Computed values

compound	space group	functional	result
KEuVO4	Cmcm	r²SCAN	average Bader charge of K 0.84 e; average Bader charge of Eu 1.75 e; average Bader charge of V 2.19 e; average Bader charge of O -1.20 e
LiTlFe2Br8	C2/m	r²SCAN+U+rVV10	NN Fe–Br separation 2.34 Å; NN Li–Br separation 2.65 Å; NN Tl–Br separation 3.31 Å
Rb3Ge2I7	I4/mmm	r²SCAN+rVV10	formation enthalpy -1.0 eV atom⁻¹
BaZnSn	P-6m2	r²SCAN	absorption cross section per particle volume (C_abs/V) for a small sphere immersed in water, 400 to 700 nm 13 μm²/μm³; absorption cross section per particle volume (C_abs/V) for a small sphere immersed in water, 700 to 1350 nm 4.1 μm²/μm³
Cs3Sr2I2Cl5	I4/mmm	r²SCAN+rVV10	absolute value of eQV_zz/h at the iodine nucleus 51.4 MHz; highest zero-field quadrupole resonance frequency of the I nuclei 15.4 MHz
C34H28O2	P-1	r²SCAN+rVV10	formation energy relative to the convex hull 169 meV per atom; cohesive energy (E_coh) 5.26 eV atom⁻¹; crystal density 1.33 g/cm3
SrZn2Br6	C2/c	r²SCAN+rVV10	NN Zn–Br separation 2.37 Å; NN Sr–Br separation 2.96 Å
NaMoO2(PO4)	P21/c	r²SCAN	average Bader charge of Na 0.91 e; average Bader charge of Mo 2.88 e; average Bader charge of P 3.89 e; average Bader charge of O -1.28 e